First-principles data

We ran GGA-PBEsol on a neutral missing F atom (VF) in rhombohedral AlF3 (32-atom host supercell, F-rich regime) and found that its ΔE_f is 6.8 eV.